DFT results

| compound | symmetry | theory | energy of mixing from LaGaN2 and YGaN2 in the P3121 structure [meV/atom] |
|---|---|---|---|
| LaY2Ga3N6 | C2 | PBEsol | -4.165 |